DFT results

| Crystal | System | Method | Remark | Conduction band minimum below the vacuum level [eV] |
|---|---|---|---|---|
| GeSb2SeTe3 | two-dimensional crystal | HSE06 | doubtful | 5.16 |